MnIrCoAl [F-43m], (110) slab, 8.3 Å thick film by DFT (PBEsol) → calculated band gap 0.00 eV
BaIn2S2Se2 [Cccm], P-on-S substitution (P_S), 1-in-8 replacement by r2SCAN+D3(BJ)-ATM → substitution energy 2.65 eV
CaTlTeI, Se-on-I substitution (Se_I) in a sheet, 1-in-9 replacement by DFT (PBEsol) → net spin moment of the cell 1 μB, largest spin moment on one atom 0.370 μB
CaCu2Zn9 [P6/mmm] by DFT (r2SCAN) → lattice constant a 8.250 Å, lattice constant c 3.139 Å
InSnCrF6 [P3] by LDA+U → mean electron mass 1.08 m_e
SiGe [Cm], (010) slab, film thickness: 7.9 Å, termination: H by DFT (LDA) → electron affinity 3.61 eV
Zr5Mo [P4/mmm], (110) surface, 4.7 Å film by v2-sregTM → work function 4.09 eV
CuAlSeTe [Cc] by r2SCAN+D4+SOC → calculated widest gap near the Fermi level 1.457 eV, calculated gap between filled and empty levels 1.457 eV
Mg2GeSe4 [I-42m], (101) slab, 15.7 Å thick film by WC → electron affinity 4.24 eV
Pd5SnSi [P4/mmm], Ge-on-Si substitution (Ge_Si), 1-in-4 replacement by r2SCAN-L (remark: doubtful: it includes the strain energy of another functional's geometry) → substitution energy 0.52 eV
hexagonal Gd2O3 [P-3m1], Nb-on-Gd substitution (Nb_Gd), 1-in-12 replacement by hybrid DFT (HSE06) (remark: doubtful) → calculated widest gap near the Fermi level 3.529 eV, calculated gap between filled and empty levels 1.514 eV, net spin moment of the cell 75 μB, largest spin moment on one atom 6.843 μB; vs measured: undoped Gd2O3 (Ia-3): band gap = 5.2 eV
K2CuIrH6 [P-3m1], (11-20) slab, 5.6 Å thick film by r2SCAN+D3(BJ) → electron affinity 1.25 eV
Au3In3BiSb2 [P3m1], Hg substituting for Au (next to 4 In and 4 Sb), 1 in 12 by optB88-vdW → density of states within about 0.4 eV of the Fermi level 0.413 states/eV per atom
BaCaGe [Pnma], (100) slab, 17.0 Å thick film by WC → surface energy 1.01 J/m2
Y7Pt2Se2 [Imm2] by r2SCAN+SOC → density of states within about 0.4 eV of the Fermi level 0.733 states/eV per atom
ScAu5 [C2/m], (010) surface, 8.1 Å film by PET-MAD-S 1.6 (machine-learned potential) → surface energy 1.29 J/m2
CoSb2-type RhP2, (100) slab, 10.6 Å thick film by SCAN+rVV10 → ionization energy 5.46 eV
Pb3Zn2S2Te3 [Cm], (010) slab, 4.1 Å thick film by r2SCAN+rVV10 (remark: doubtful: it includes the strain energy of another functional's geometry) → surface energy 0.31 J/m2
Cd3SSeTe [P63mc], Br-on-S substitution (Br_S), 1-in-6 replacement by hybrid DFT (HSE06) → calculated gap between filled and empty levels 0.000 eV
InGaSb2 [Pmc21], (110) slab, 7.7 Å thick film by SCAN+rVV10 → calculated band gap 0.68 eV; vs measured: bulk Ga0.5In0.5Sb (alloy, F-43m): band gap = 0.34 eV
TaMo3S4Te4 [Pm], Sb-on-Te substitution (Sb_Te) (site 3 of 4), 1-in-8 replacement by PET-OMAD-S (machine-learned potential) (remark: doubtful: it includes the strain energy of another functional's geometry) → substitution energy 0.97 eV
Sb3Se4 [R-3m], neutral Se vacancy (V_Se) (6-fold site), Se-rich case, periodic cell with 49 atoms by r2SCAN+D3(BJ) → defect formation energy -1.13 eV
CaCuAuSiSe4 [C2] by DFT (PBEsol) → density 5.928 g/cm³, mean distance to the nearest neighbour 2.420 Å, lattice constant a 9.495 Å, lattice constant b 7.507 Å, lattice constant c 6.715 Å, β of the conventional cell 131.0 °
ZrTa5Mo6 [Immm], (001) slab, 6.8 Å thick film by DFT (r2SCAN) → surface energy 2.95 J/m2
RuCu [P-6m2], (11-20) slab, 7.8 Å thick film by DFT (PBEsol) (remark: doubtful) → density of states within about 0.2 eV of the Fermi level 1.307 states/eV per atom
CuInS2 [Pna21], (010) slab, 3.9 Å thick film by DFT (PBEsol) → electron affinity 4.06 eV; vs measured: CuInS2 (chalcopyrite, I-42d): electron affinity = 4.04 eV
YPd2Sn [P63/mmc], (10-10) surface, 3.9 Å film by mBEEF (remark: doubtful) → density of states within about 0.2 eV of the Fermi level 0.580 states/eV per atom
BaTiO3 [Amm2], neutral Ba vacancy (V_Ba), 30-atom supercell by DFT (PBEsol) (remark: doubtful: the moment doesn't fit the electron count, so bands are partly filled on this k-mesh) → net spin moment of the cell 1.33 μB, largest spin moment on one atom 0.120 μB
ThZr3N4I4 [I4mm] by rev-vdW-DF2 → volume 23.1 Å³/atom
Ga3AlBAs5 [Imm2], Pb substituting for Al, 1 in 5 by DFT (r2SCAN) → substitution energy 2.55 eV
Cs2Ca2PAs [P4mm], neutral Cs vacancy (V_Cs) (next to 4 As, 4 Ca, 4 Cs and 2 P), 48-atom supercell by DFT (PBEsol) → calculated widest gap near the Fermi level 1.681 eV, calculated gap between filled and empty levels 0.000 eV
Pb2CdSeTe2 [C2/m], (110) surface, 8.3 Å film by hybrid DFT (HSE06) → electron affinity 3.32 eV